First-principles data

formula, space group, case, functional, remark, result
cubic GaCo2Fe, Fm-3m, "substitutional beryllium on the iron site, 1 in 8", optPBE-vdW, doubtful: it includes the strain energy of another functional's geometry, substitution energy 0.13 eV
ZrNi2Ge3, I4/mmm, "Bi substituting for Ge (5-fold site), 1 in 12", DFT (PBEsol), -, density of states within about 0.4 eV of the Fermi level 0.427 states/eV per atom
HfGe2, Cmcm, -, DFT (PBEsol), -, formation energy -0.56 eV per atom
monoclinic NiOsY2Si4, Pm, -, vdW-DF-cx, -, density of states within about 0.4 eV of the Fermi level 0.476 states/eV per atom
CsRbBr2F2, I4mm, "(100) surface, 4.2 Å film", hybrid DFT (HSE06), -, mean distance to the nearest neighbour 2.516 Å; distance between the film's outermost nuclei 2.897 Å; shortest distance between two atoms 2.342 Å
cubic NiSrK2N6O12, Fm-3, "neutral strontium-on-potassium antisite, 44-atom cell", DFT (PBEsol), -, computed gap between filled and empty levels 0.000 eV
tetragonal VTiO4, I4_1md, -, hybrid DFT (HSE06), -, density of states within about 0.4 eV of the Fermi level 0.000 states/eV per atom; largest spin moment on one atom 0.848 μB
orthorhombic RbI3 (rubidium triiodide), Pnma, "(001) face, 14.7 Å film", HISS, -, electron affinity 3.78 eV
cubic RhSm(110), Pm-3m, 4.8 Å film, DFT (PBEsol), -, work function 2.94 eV
triclinic W2Te3Se3, P-1, -, r2SCAN+rVV10, -, computed band gap 0.00 eV
hexagonal PtHf6P2, P-62m, -, hybrid DFT (HSE06), doubtful: it includes the strain energy of another functional's geometry, formation energy -0.95 eV per atom
MoWSnS6, -, "neutral sulfur vacancy (next to 1 Mo and 2 Sn) in a sheet, 27-atom cell", DFT (r2SCAN), -, height between the outermost atoms 3.206 Å; mean outward shift of the defect site's first shell of neighbours 0.251 Å; largest shift of a host atom 0.653 Å